When a cadmium-on-silver substitution (Cd_Ag) in triclinic AgCN4H4 [#2] (site fraction 1/4) is calculated with DFT (LDA) (remark: doubtful: the moment doesn't fit the electron count, so bands are partly filled on this k-mesh), the net spin magnetic moment per cell is 0.778 μ_B and the highest spin magnetic moment among all atomic sites is 0.147 μ_B. When a cadmium-on-indium substitution (Cd_In) in rhombohedral Al3InP4 [#160] (site fraction 1/4) is calculated with DFT-r2SCAN (remark: doubtful: the moment doesn't fit the electron count, so bands are partly filled on this k-mesh), the net spin magnetic moment per cell is 0.556 μ_B and the highest spin magnetic moment among all atomic sites is 0.100 μ_B. We ran DFT-r2SCAN on a fluorine-on-oxygen substitution (F_O) in rhombohedral MnMgC2O6 [#148] (site fraction 1/18) and found that its net spin magnetic moment per cell is 14 μ_B and its highest spin magnetic moment among all atomic sites is 4.449 μ_B. When a strontium-on-potassium substitution (Sr_K) in orthorhombic ZnKRbGe [#38] (site fraction 1/8) is calculated with vdW-DF2 (remark: doubtful), the net spin magnetic moment per cell is 0.000 μ_B and the highest spin magnetic moment among all atomic sites is 0.000 μ_B. We ran DFT-PBEsol on a carbon-on-nitrogen substitution (C_N) (site 3 of 6) in orthorhombic AlIn3Sc4N8 [#25] (site fraction 1/16) (remark: doubtful) and found that its net spin magnetic moment per cell is 0.099 μ_B and its highest spin magnetic moment among all atomic sites is 0.016 μ_B. When a zirconium-on-cobalt substitution (Zr_Co) in cubic Pt3Co [#221] (site fraction 1/8) is calculated with DFT-PBEsol (remark: doubtful), the net spin magnetic moment per cell is 19.46 μ_B. We ran DFT-PBEsol on a bismuth-on-sulfur substitution (Bi_S) (site 1 of 4) in monoclinic HgCdSSe [#8] (site fraction 1/8) (remark: doubtful) and found that its net spin magnetic moment per cell is 0.222 μ_B and its highest spin magnetic moment among all atomic sites is 0.052 μ_B. When a neutral As vacancy (site 3 of 5) in Ga2Al6As5Sb3 [Cm] (32-atom cell) is calculated with DFT-PBEsol (remark: doubtful), the net spin magnetic moment per cell is 0.100 μ_B and the highest spin magnetic moment among all atomic sites is 0.015 μ_B. When an iron-on-cobalt substitution (Fe_Co) in cubic CoMoTiHf [#216] (site fraction 1/8) is calculated with DFT-PBEsol (remark: doubtful), the net spin magnetic moment per cell is 1.956 μ_B. When a neutral Ni vacancy in Fe2Co5Ni [I4/mmm] (32-atom cell) is calculated with DFT-r2SCAN, the net spin magnetic moment per cell is 60.63 μ_B and the highest spin magnetic moment among all atomic sites is 2.934 μ_B. When an aluminum-on-vanadium substitution (Al_V) in orthorhombic VNbO5 [#62] (site fraction 1/4) is calculated with DFT-PBEsol (remark: doubtful: the cell isn't fully relaxed), the net spin magnetic moment per cell is 1.525 μ_B and the highest spin magnetic moment among all atomic sites is 0.234 μ_B. When a neutral cadmium monovacancy (V_Cd) (site 6 of 8) in trigonal Cd8SSe7 [#156] (48-site supercell) is calculated with DFT-PBEsol (remark: doubtful: the moment doesn't fit the electron count, so bands are partly filled on this k-mesh), the net spin magnetic moment per cell is 0.801 μ_B and the highest spin magnetic moment among all atomic sites is 0.093 μ_B. When a neutral H interstitial in K2Ca2PAs [P4mm] (24-atom cell) is calculated with SOGGA, the net spin magnetic moment per cell is 1 μ_B and the highest spin magnetic moment among all atomic sites is 0.118 μ_B. We ran r²SCAN+rVV10 on substitutional rubidium on the potassium site (12-fold site) in tetragonal K3CrO8 [I-42m, #121] (1 in 6) and found that its net spin magnetic moment per cell is 2 μ_B and its highest spin magnetic moment among all atomic sites is 1.113 μ_B. We ran WC on a neutral silicon monovacancy (V_Si) in triclinic Zn2GeSi2O8 [#2] (26-site supercell) and found that its net spin magnetic moment per cell is 4 μ_B and its highest spin magnetic moment among all atomic sites is 0.798 μ_B. When an iron-on-nickel substitution (Fe_Ni) in monoclinic PtNiLa2O6 [#12] (site fraction 1/4) is calculated with DFT-PBEsol (remark: not the ground state), the net spin magnetic moment per cell is 10 μ_B and the highest spin magnetic moment among all atomic sites is 3.470 μ_B. When a neutral native chromium interstitial (Cr_i) in cubic CrNaK2H6 [#225] (30-site supercell) is calculated with DFT (LDA) (remark: doubtful: the moment doesn't fit the electron count, so bands are partly filled on this k-mesh), the net spin magnetic moment per cell is 12.8 μ_B and the highest spin magnetic moment among all atomic sites is 3.576 μ_B. When a neutral Al vacancy (site 3 of 4) in GaAl4N5 [Cm] (50-atom cell) is calculated with DFT-r2SCAN, the net spin magnetic moment per cell is 3 μ_B and the highest spin magnetic moment among all atomic sites is 0.563 μ_B. When a silver-on-lead substitution (Ag_Pb) in tetragonal Zn2CdPbSe4 [#82] (site fraction 1/4) is calculated with DFT-r2SCAN (remark: doubtful: the moment doesn't fit the electron count, so bands are partly filled on this k-mesh), the net spin magnetic moment per cell is 0.759 μ_B and the highest spin magnetic moment among all atomic sites is 0.073 μ_B. When Re substituting for Sn in 2H-SnS2 [P-3m1] (1 in 9) is calculated with DFT-r2SCAN, the net spin magnetic moment per cell is 3 μ_B and the highest spin magnetic moment among all atomic sites is 2.201 μ_B. We ran r²SCAN+D3(BJ) on an indium-on-tantalum substitution (In_Ta) in orthorhombic TaLaO4 (site fraction 1/4) and found that its net spin magnetic moment per cell is 2 μ_B and its highest spin magnetic moment among all atomic sites is 0.769 μ_B. When an arsenic-on-sulfur substitution (As_S) in tetragonal CuSrSF [#129] (site fraction 1/8) is calculated with DFT-HSE06 (remark: doubtful), the net spin magnetic moment per cell is 1 μ_B. We ran WC on a silicon-on-aluminum substitution (Si_Al) (site 1 of 4) in trigonal Al4Cu5Ni [#156] (25% Si substitution) (remark: doubtful) and found that its net spin magnetic moment per cell is 0.000 μ_B and its highest spin magnetic moment among all atomic sites is 0.000 μ_B. We ran DFT-r2SCAN on Rh substituting for Si (4-fold site) in γ-Si3N4 [Fd-3m] (4.17% Rh) and found that its net spin magnetic moment per cell is 1 μ_B and its highest spin magnetic moment among all atomic sites is 0.532 μ_B.